{"compound": "Mo₂Sc₂C₃(001) surface", "space_group": "C2/m, #12", "system": "10.3 Å thick film", "method": "DFT-r2SCAN", "density of states within about 0.2 eV of the Fermi energy [states/eV per atom]": 0.570}